DFT results

HSE06 predicts that Sr7Ge2Te2S7 (space group Pmn21, No. 31) has a calculated energy gap of 1.10 eV.